Computed values

crystal, space group, system, theory, remark, result
alpha-quartz SiO2, P3221, "Al on Si's site next to interstitial F, charge +1, spin 1/2, about C1 symmetry, nucleus: O with 2 Si at 1.60 to 1.63 Å, 2.52 Å from the atom with the most spin", PBEsol on HSE06 geometries, "a lower, rearranged state exists; HSE06, which gave the structure, may spread the hole too far", "¹⁷O Fermi contact term -6.36 MHz; axial component of the ¹⁷O hyperfine tensor, (A∥ − A_iso)/2 -16.4 MHz; ¹⁷O quadrupolar coupling constant CQ -4.30 MHz; site spin magnetisation (Voronoi-cell integration) 0.101 electrons"
baddeleyite-type hafnia, -, "Ti(i), charge +3, spin 1/2, about C1 symmetry, nucleus: O with 1 Ti at 1.97 Å and 3 Hf at 2.14 to 2.23 Å, 1.97 Å from the atom with the most spin", HSE06, -, "¹⁷O Fermi contact term 2.10 MHz; axial component of the ¹⁷O hyperfine tensor, (A∥ − A_iso)/2 -4.07 MHz; ¹⁷O quadrupolar coupling constant CQ -1.36 MHz; EFG asymmetry (Vxx − Vyy)/Vzz 0.31; site spin magnetisation (Voronoi-cell integration) 0.025 electrons; spin-up minus spin-down p occupation in the atom's PAW sphere 0.004 electrons"